DFT results

With SevenNet-0+D3(BJ) (machine-learned potential), we obtain for ordered Hf0.25Zr0.5Ti0.25O2 (P2) (P2-ordered, unlike-pair fraction 75%) an E − E(C222 order, 100% unlike pairs) of 0.275 meV per atom.